Simulation summary

Q: What does r2SCAN+rVV10 give for defect chalcopyrite ZnIn₂Se₄ (100) on top of orthorhombic BaTiO₃ (100)?
A: The work of separation is 0.31 J m⁻², the shortest nearest-neighbor distance across the interface is 2.81 Å and the interface dipole potential is -0.52 eV.